| Formula | Symmetry | Method | B0 [GPa] |
|---|---|---|---|
| SrAg2InF8 | P-1 | r²SCAN | 61 |
| CaMg3Pd2 | P6/mmm | r²SCAN | 60 |
| BaPdAgSb2 | P4/nmm | r2SCAN+rVV10 | 71 |
| YCu2Ga2 | P4/nmm | r²SCAN | 105 |
| SrCaZnSbAs | Cmc21 | r2SCAN+rVV10 | 48 |
| BiPt2O6 | P-31m | r²SCAN | 146 |
| CaGaSb | Pnma | r2SCAN+rVV10 | 44 |
| NdCuSn | P63mc | r²SCAN | 76 |
| Nb3Mo4 | I4/mmm | r²SCAN | 231 |
| L21 Ni2HfSn | - | r²SCAN | 170 |
| Ga3O3(PO4) | R3m | r²SCAN | 174 |
| RhCu5 | R32 | r²SCAN | 178 |